First-principles data

With DFT-LDA, we obtain for GeSi₆C (No. 160) (at a pressure of 10 GPa) a calculated band gap E_g of 0.00 eV.